YAu2 (I4/mmm), (001) surface, 8.9 Å film by HSEsol → work function Φ 4.77 eV
Sn5Ge7 (P-4m2, #115), antimony dopant on a germanium site (site 4 of 4), sublattice concentration 1/14 by r²SCAN → lattice parameter a 4.330 Å, unit-cell parameter c 18.30 Å, average bond length at the dopant site (4 nearest neighbors) 2.842 Å, lattice volume change on a per-atom basis 2.829 %
MgZrNi2Bi2 (Fdd2, #43), tantalum dopant on a zirconium site, sublattice concentration 1/4 by HSE06 (remark: doubtful: it includes the strain energy of another functional's geometry) → substitutional energy 2.33 eV
HgSe (Pnma), sheet, 3 layers by HSE06+D3 → calculated VBM–CBM gap 1.18 eV; vs experiment: bulk HgSe (F-43m): band gap 0.0 eV (zero-gap material)
Ag3PSe4 (P-43n, #218), molybdenum dopant on a phosphorus site, sublattice concentration 1/4 by r²SCAN → lattice parameter a 7.274 Å, average bond length at the dopant site (4 nearest neighbors) 2.373 Å, lattice volume change on a per-atom basis 0.651 %
TiGeTe4 (Cmc2_1, #36), selenium dopant on a tellurium site (site 4 of 4), sublattice concentration 1/24 by r2SCAN+D3(BJ) → lattice parameter a 3.893 Å, unit-cell edge length b 15.98 Å, unit-cell parameter c 10.83 Å, average bond length at the dopant site (3 nearest neighbors) 2.609 Å, lattice volume change on a per-atom basis -0.508 %
Al6P5As (C2, #5) by GFN1-xTB (tight binding) → cell volume per atom 21.4 Å³/atom
LiCd2AlSe4 (I-4), Ga substituting for Al, 1 in 5 by PBEsol → substitutional energy 0.70 eV
Hf3MnN (Cmcm) by PBEsol → ΔH_f -0.84 eV per atom
CsI4(001) slab (P2_1/c, #14), 15.3 Å thick by HSE06 → calculated VBM–CBM gap 2.71 eV
Ir5In3 (Cmmm, #65) by r²SCAN → DOS near E_F (about ±0.4 eV) 0.822 states/eV per atom
hcp Ni (P63/mmc), Si substituting for Ni, 1 in 36 by SevenNet-0 (machine-learned potential) → substitutional energy -1.57 eV
Ta2WN3 (P-6m2) by LDA → DOS near E_F (about ±0.2 eV) 0.370 states/eV per atom
MgGaAs(100) slab (C2, #5), 7.4 Å thick by HSE06 → surface energy 0.48 J m⁻²
TiAgZnIn (P4mm, #99) by r2SCAN+SOC (remark: doubtful: it includes the strain energy of another functional's geometry) → ΔH_f -0.14 eV per atom
PbGeTeO6 (P312), (11-20) surface, 5.1 Å film by SevenNet-0 (machine-learned potential) → surface energy 0.64 J m⁻²